Simulation summary

Mg3LaRh8 (Cm) / SG4 / density of states within about 0.4 eV of the Fermi level: 0.978 states/eV per atom
Sr2AuAl7 (P4mm) / HISS / density of states within about 0.4 eV of the Fermi level: 0.239 states/eV per atom
Fe4PdNi5 (Pmmm) / WC / density of states within about 0.4 eV of the Fermi level: 0.892 states/eV per atom / spin polarisation near the Fermi level: -35.40 % / largest spin moment on one atom: 2.720 μB
PtNi2 (I4_1/amd) / DFT-PBEsol / density of states within about 0.4 eV of the Fermi level: 1.522 states/eV per atom / spin polarisation near the Fermi level: -45.21 % / largest spin moment on one atom: 0.716 μB
dinickel boride (Ni2B) (I4/mcm), Al_B, 6.25% Al substitution / HISS / density of states within about 0.4 eV of the Fermi level: 0.344 states/eV per atom
Ba2MgCu3As4 (P-4m2), neutral C interstitial, 30-atom cell / DFT (r2SCAN) / density of states within about 0.4 eV of the Fermi level: 0.282 states/eV per atom
Hf3Zr3CoIn2 (P-62m) / BEEF-vdW / density of states within about 0.4 eV of the Fermi level: 1.071 states/eV per atom / energy of mixing from Zr6CoIn2 and Hf6CoIn2 in the P-62m structure: 24.79 meV/atom
IrCo2Ni2Al5 (P4mm), neutral Ir-on-Ni antisite (next to 8 Al, 1 Co, 1 Ir and 4 Ni), 40-atom cell / DFT (r2SCAN) / density of states within about 0.4 eV of the Fermi level: 0.324 states/eV per atom / spin polarisation near the Fermi level: 19.57 % / net spin moment of the cell: 5.585 μB / largest spin moment on one atom: 0.841 μB
Chevrel-phase Mo6SnSe8 / DFT (r2SCAN) / density of states within about 0.4 eV of the Fermi level: 0.436 states/eV per atom
FeCoNiAl (F-43m), neutral Co_Al, supercell size: 32 atoms / DFT (r2SCAN) / density of states within about 0.4 eV of the Fermi level: 0.556 states/eV per atom / spin polarisation near the Fermi level: -45.84 % / largest spin moment on one atom: 3.182 μB
Zr5Ir3 (P63/mcm) / DFT-PBEsol / density of states within about 0.4 eV of the Fermi level: 0.841 states/eV per atom
Ti3AlC (R-3m) / r²SCAN+rVV10 / density of states within about 0.4 eV of the Fermi level: 0.643 states/eV per atom
Ca2Ag4ZnGa3 (C222), Ge_Ga (4-fold site), 1 in every 9 substituted / BEEF-vdW / density of states within about 0.4 eV of the Fermi level: 0.468 states/eV per atom
Zr3CoAl3Sn2 (P31m), neutral v_Al, supercell size: 27 atoms / DFT (LDA) (remark: doubtful: the cells may be in different spin or electronic states, so their differences needn't come from the stated change) / density of states within about 0.4 eV of the Fermi level: 0.702 states/eV per atom
L11 PtCu (R-3m) / N12 / density of states within about 0.4 eV of the Fermi level: 0.490 states/eV per atom
Sn2Si6C7Ge (Cm), neutral Ge-on-Sn antisite (site 1 of 2), 32-atom cell / WC / density of states within about 0.4 eV of the Fermi level: 0.073 states/eV per atom
NbAu2 (P6/mmm), Li_Au, 1 in every 18 substituted / hybrid DFT (HSE06) / density of states within about 0.4 eV of the Fermi level: 0.260 states/eV per atom
fluorite-type nickel disilicide, W_Ni, 1 in every 16 substituted / hybrid DFT (HSE06) (remark: doubtful) / density of states within about 0.4 eV of the Fermi level: 0.219 states/eV per atom
Mn2ZnGa (P4/mmm), neutral B_i, supercell size: 32 atoms / DFT (r2SCAN) / density of states within about 0.4 eV of the Fermi level: 0.522 states/eV per atom / spin polarisation near the Fermi level: -28.78 % / net spin moment of the cell: 48.93 μB / largest spin moment on one atom: 3.406 μB
Co3Ni (P6_3/mmc), neutral v_Co, supercell size: 24 atoms / DFT-PBEsol / density of states within about 0.4 eV of the Fermi level: 0.935 states/eV per atom / spin polarisation near the Fermi level: -54.77 % / net spin moment of the cell: 31.6 μB / largest spin moment on one atom: 1.731 μB
SrCu4Sn2 (I4/mcm) / DFT (LDA) / density of states within about 0.4 eV of the Fermi level: 0.289 states/eV per atom
Ti2Ag (I4/mmm), Cd_Ti, 10% Cd substitution / DFT-PBEsol / density of states within about 0.4 eV of the Fermi level: 0.798 states/eV per atom
BaPdSnSi2 (I4mm), Au substituting for Pd, 1 in 5 / WC / density of states within about 0.4 eV of the Fermi level: 0.329 states/eV per atom
Zr3TaSe8, P_Se (site 4 of 4) in a sheet, 4.17% P substitution / hybrid DFT (HSE06) (remark: doubtful: this method may have relaxed the cell to another structure than the given one) / density of states within about 0.4 eV of the Fermi level: 0.065 states/eV per atom
MgHf3N4 (Pm-3m), neutral Mg vacancy, 32-atom cell / hybrid DFT (HSE06) (remark: doubtful) / density of states within about 0.4 eV of the Fermi level: 0.108 states/eV per atom
Hf4Nb2C3N3 (P2/m), neutral v_Hf (site 1 of 2), supercell size: 24 atoms / DFT-PBEsol / density of states within about 0.4 eV of the Fermi level: 0.274 states/eV per atom
Ta3V3SiGe2 (P-62m) / BLYP / density of states within about 0.4 eV of the Fermi level: 0.714 states/eV per atom / spin polarisation near the Fermi level: -14.38 % / largest spin moment on one atom: 1.071 μB
ScHf5N5 (P-1) / DFT (LDA) / density of states within about 0.4 eV of the Fermi level: 0.329 states/eV per atom
Ir4MgCd2Si (Amm2) / HSE12s / density of states within about 0.4 eV of the Fermi level: 0.241 states/eV per atom / energy of mixing from Ir4Cd3Si and Ir4Mg3Si in the I4/mmm structure: -12.64 meV/atom
SrHf3As4 (P6_3/mmc), neutral v_As (next to 3 Hf and 3 Sr), supercell size: 48 atoms / rev-vdW-DF2 / density of states within about 0.4 eV of the Fermi level: 0.375 states/eV per atom
Mg3Y3PtPd2 (P31m), neutral Mg_Pd, supercell size: 54 atoms / DFT (r2SCAN) / density of states within about 0.4 eV of the Fermi level: 0.697 states/eV per atom
NiSnSb (R-3m), Bi_Sb, 1 in every 8 substituted / DFT (r2SCAN) / density of states within about 0.4 eV of the Fermi level: 0.473 states/eV per atom